First-principles data

| Compound | Symmetry | Method | Result |
|---|---|---|---|
| Co2 Mn2 N1 | P4/mmm | DFT (r2SCAN) | largest atom-resolved magnetic moment 3.15 μB; saturation magnetisation μ_0M_s 2.12 T; modulus of the electron spin polarization P(E_F) 48 %; energy advantage of parallel spin alignment over the best alternative arrangement 107 meV per magnetic atom |
| Al1 Mn1 O6 Sb2 | P1̄ | r2SCAN+rVV10 | largest atom-resolved magnetic moment 3.20 μB; saturation magnetisation μ_0M_s 0.00 T; energy advantage of parallel spin alignment over the best alternative arrangement -11.4 meV per magnetic atom |
| Br1 N1 U1 | P4/nmm | HSE06+D3 | largest atom-resolved magnetic moment 1.68 μB; saturation magnetisation μ_0M_s 0.42 T; energy advantage of parallel spin alignment over the best alternative arrangement 1 meV per magnetic atom |
| EuPd2Bi2 | P4/nmm | r2SCAN+rVV10 | largest atom-resolved magnetic moment 6.89 μB; saturation magnetisation μ_0M_s 0.00 T; modulus of the electron spin polarization P(E_F) 0.0 %; energy advantage of parallel spin alignment over the best alternative arrangement -8 meV per magnetic atom |